Simulation summary

compound  symmetry  system  functional  remark  transition level above valence band (0/-1) [eV]  transition level below conduction band (0/-1) [eV]
triclinic CaMgP2O7  P-1  Li_{Mg}  r2SCAN with HSE06 band edges  further charges may be stable  1.83  5.39